YCo (Cmcm) by PBEsol → mean density of states in a window of roughly ±0.2 eV centred on E_F 0.968 states/eV per atom, mean magnitude of the group velocity on the Fermi surface 1.727 10⁵ m/s
LaPd4Al3 (R-3m) by r²SCAN → calculated VBM–CBM gap 0.00 eV
PbTa7O9 (P4/mmm) by HSEsol → calculated VBM–CBM gap 0.00 eV
CuAgGeS3 (Cm) by r²SCAN → atomic volume 20.3 A^3/atom
In4GaScN6 (P3) by GFN1-xTB (tight binding) → atomic volume 13.7 A^3/atom
CdHgZnS3 (P3m1) by MACE-MPA-0 (machine-learned potential) → elastic constant C44 15.08 GPa, ν_H 0.349, longitudinal acoustic velocity (polycrystalline average) 3.796 km/s, polycrystalline transverse sound velocity 1.829 km/s, Debye characteristic temperature from elastic data 210.8 K
Cs2MnF2Br4 (I4/mmm), same cell size and shape as Cs2MnF2Cl4 by GAM → mean density of states in a window of roughly ±0.2 eV centred on E_F 0.146 states/eV per atom, DOS spin polarization near E_F 25.68 %, maximum spin magnetic moment on a single atom 3.258 Bohr magnetons
BaNi4O7 (P63/m) by vdW-DF (remark: doubtful: it includes the strain energy of another functional's geometry) → formation enthalpy -1.33 eV/atom